Computed values

1. HfSb (P213), (201) surface: DFT (PBEsol) work function 4.06 eV
2. Mo$_{3}$Mn(111) surface (P4/mmm): r2SCAN meta-GGA work function 4.00 eV
3. Ta$_{5}$Te(001) surface (P4/mmm): r2SCAN meta-GGA work function 3.98 eV
4. DyPtAu(10$\bar{1}$0) surface (P$\bar{6}$2m): r2SCAN meta-GGA work function 3.29 eV
5. CoZn$_{2}$Sn(111) surface (P4$_{2}$/mnm), NSP calculation: r2SCAN+rVV10 work function 4.19 eV
6. MnAl$_{5}$(10$\bar{1}$0) surface (P$\bar{6}$2m): r2SCAN meta-GGA work function 4.04 eV
7. HfN (R-3m), (01-18) surface: r2SCAN meta-GGA work function 3.62 eV [experiment: HfN (Fm-3m): work function 3.7 eV]
8. Li2AuBi (Pnma), (201) surface: r2SCAN+D4 work function 2.79 eV